Calculated properties

Task: estimate the LDA result for rutile GeO$_2$ (stress-free, space group P42/mnm, the ideal rutile cell's axes a ≤ b) (remark: the same calculation in r2SCAN+rVV10 missed its lab check).
Answer: soft phonon frequency for polarization along a 300 cm-1, soft phonon frequency for polarization along b 300 cm-1, c-axis soft-mode frequency 502 cm-1, proportion of the ionic dielectric response along a arising from the soft phonon 0.80, fraction of the b-axis ionic permittivity due to the soft mode 0.80 and relative weight of the soft mode in the phonon part of the permittivity (E ∥ c) 1